DFT results

| compound | system | method | piezoelectric modulus d33 [pm/V] | piezoelectric modulus d31 [pm/V] | piezoelectric modulus d15 [pm/V] | clamped-film piezoelectric coefficient d33,f along c [pm/V] |
|---|---|---|---|---|---|---|
| wurtzite AlN doped with 16.7% Sc on the cation sites, with the dopants aligned in continuous columns along the c axis | stress-free, Al40Sc8N48 cell, single domain | DFT-PBEsol | 11.6 | -4.4 | -3.0 | 7.66 |